Task: estimate the r2SCAN+rVV10 result for the ligand transfer O* + Hacnac → O-H* + acnac* (acnac = 4-iminopent-2-en-2-olate), which hands acnac to a top Zr atom (originally bonded to 6 O) on bare monoclinic ZrO2(-111) (1.33 nm² cell).
Answer: bond length of the newly formed O–Zr bond in the product state 2.23 Å and bond length of the newly formed H–O bond in the product state 0.96 Å